DFT results

When intermetallic Co2PtNi9 (space group No. 164) is calculated with PBEsol, the energy relative to the composition-weighted average of PtNi3 and CoNi3 in their Pm-3m forms is 6.456 meV/atom, the νH is 0.302, the longitudinal wave speed cL in a polycrystal is 5.957 km/s, the transverse wave speed cT in a polycrystalline solid is 3.175 km/s and the Debye temperature from elastic wave velocities is 476.8 K.